| formula | space group | system | theory | remark | result | measured |
|---|---|---|---|---|---|---|
| BiSbBr | Cm | - | r²SCAN+D3(BJ) | doubtful: the gap is so narrow that the bands may be inverted | hole eff. mass (directional harmonic avg.) 0.435 m_e | - |
| RuCo | R3̄m | - | DFT-PBE | not the ground state | mean atomic volume 12.4 A^3/atom | - |
| D03 Fe₃Al | - | at 12 GPa | DFT-PBEsol | - | lattice constant a 5.560 Å; density ρ 7.519 g/cm^3; ⟨dNN⟩ 2.407 Å; mean Fe-site bond distance (CN = 8) 2.407 Å | Fe3Al (BiF3 type (D03), Fm-3m) at ambient pressure: a = 5.792 Å; Fe3Al (DO3, Fm-3m): density 6.72 g/cm³ (listed for Cr-containing Fe3Al (about 5% Cr, minor Mo, Nb, Zr, B)) |
| BaCoPtAs2 | I-4m2 | on the lattice of BaCoNiAs2 | DFT-PBEsol | doubtful | magnetization M 0.20 μB/atom | - |
| LiAuB2C2 | P-3m1 | - | rev-vdW-DF2 | - | E_f 0.00 eV per atom | - |
| Fe₂Ni | P3̄m1 | - | DFT-PBEsol | - | E_f 0.06 eV per atom | - |
| Cd₂SSe | P4/mmm | - | PET-OMat-S (machine-learned potential) | - | E_f -0.48 eV per atom | - |
| MnZnS₂ | Cm | -0.75% biaxial strain in the (010) plane | DFT-PBEsol | - | maximum distance from Mn to its first-shell neighbors 2.361 Å; strain perpendicular to the (010) plane 0.711 % | - |
| SnGeO₄ | Pmn2₁ | - | WC | - | mean atomic volume 11.1 A^3/atom | - |
| O3-KCrS₂ | - | - | MACE-MPA-0 (machine-learned potential) | - | E_f -0.94 eV per atom | - |
| Sr₂Ga₃Al₅ | P2 | -1.2% uniaxial strain along [001] | DFT-PBEsol | - | maximum distance from Ga to its first-shell neighbors 2.675 Å; mean transverse strain ε_trans 0.345 % | - |
| willemite-II Si₃N₄ | - | - | DFT-PBE | - | energy difference ΔE with respect to the P63/m phase 99.52 meV/atom | - |
| In₃GaP₄ | P3m1 | -1% uniaxial strain along [1-100] | DFT (r2SCAN) | - | mean atomic volume 24.2 A^3/atom | - |
| AgHg2GaS4 | Pmn21 | - | SevenNet-l3i5 (machine-learned potential) | - | shear modulus (VRH average) 15.93 GPa; Young's modulus E in the Hill approximation 43.43 GPa; VRH Poisson's ratio 0.363; longitudinal wave velocity of the polycrystalline aggregate 3.531 km s⁻¹; polycrystalline shear wave velocity 1.635 km s⁻¹; Debye temperature derived from elastic moduli 188.4 K | - |
| CaGa4O7 | C2/c | -2% biaxial strain in the (001) plane | DFT-PBE | - | electron effective mass 0.36 m_e | - |
| SnGe4Si7 | Cm | +2.25% uniaxial strain along [010] | DFT (r2SCAN) | - | electron effective mass 0.32 m_e | - |
| Zn₄Bi₂S | P4/mmm | - | DFT-PBEsol | - | mean atomic volume 23.9 A^3/atom | - |
| La₂LuScO₆ | P6̄m2 | - | DFT (LDA) | - | mean atomic volume 14.9 A^3/atom | - |
| Pb₃S₂Se | P3̄m1 | - | DFT (LDA) | - | lattice constant a 4.185 Å; c lattice constant 10.24 Å; density ρ 8.174 g/cm^3; ⟨dNN⟩ 2.945 Å; shortest center-to-vertex distance in the S coordination polyhedron 2.932 Å; maximum distance from S to its first-shell neighbors 2.934 Å | - |
| ZnNSe₃ | C2/m | - | PBE+D3(BJ) | - | density ρ 5.420 g/cm^3; ⟨dNN⟩ 2.024 Å; lattice constant a 5.910 Å; cell parameter along the b axis 10.19 Å; c lattice constant 6.794 Å; β angle of the conventional unit cell 108.7 degrees | - |
| Al4As3P | P-43m | - | DFT-PBE | without LO-TO splitting | highest Γ-point phonon frequency 385 1/cm | - |
| Be3Cd2Zn2Te7 | R3m | - | MACE-MPA-0+D3(BJ) (machine-learned potential) | - | elastic stiffness coefficient c44 14.28 GPa; VRH Poisson's ratio 0.339; longitudinal wave velocity of the polycrystalline aggregate 3.811 km s⁻¹; polycrystalline shear wave velocity 1.879 km s⁻¹; Debye temperature derived from elastic moduli 208.7 K | - |
| Hf3ZrO8 | P-4m2 | - | GLLB-SC | - | electron effective mass 1.21 m_e | - |
| Ga4Al4N5P3 | Pm | -2.25% uniaxial strain along [001] | DFT-PBE | - | mean atomic volume 14.2 A^3/atom | - |
| CoNiSi4 | P4/mmm | +1.5% biaxial strain in the (001) plane | DFT (LDA) | - | DOS within ~0.2 eV of EF 0.198 states/eV per atom; E_strained − E_unstrained 3.980 meV/atom; average of the two in-plane principal stresses (tension taken as positive) 3.518 GPa | - |
| AgInPCl | P3m1 | +3% biaxial strain in the (10-10) plane | PET-OMAD-S+D3(BJ) (machine-learned potential) | - | mean atomic volume 25.6 A^3/atom | - |
| B₅P₃As₂ | R3m | - | DFT (r2SCAN) | - | E_f -0.32 eV per atom | - |
| CaMg4Ta | P-6m2 | on the lattice of CaMg4Hf | LAK | - | DOS within ~0.4 eV of EF 0.724 states/eV per atom | - |
| Al8P3As5 | Pm | -3.6% uniaxial strain along [001] | DFT-PBEsol | - | maximum distance from Al to its first-shell neighbors 2.450 Å; mean transverse strain ε_trans 0.851 % | - |
| NbTe | P3̄m1 | - | rVV10 | - | mean atomic volume 23.7 A^3/atom | - |
| MnFePtNi5 | P4/mmm | -0.5% biaxial strain in the (100) plane | DFT-PBEsol | - | mean atomic volume 11.4 A^3/atom | - |
| MgHgZnS₃ | P3m1 | -2.4% biaxial strain in the (0001) plane, other dimensions held | DFT (LDA) | - | E_strained − E_unstrained 12.88 meV/atom; average of the two in-plane principal stresses (tension taken as positive) -3.948 GPa | - |